DFT results

| Compound | Symmetry | Functional | Volume [Å³ per atom] |
|---|---|---|---|
| ordered Mg$_{0.5}$Cd$_{0.5}$O | #122 | DFT (PBEsol) | 14 |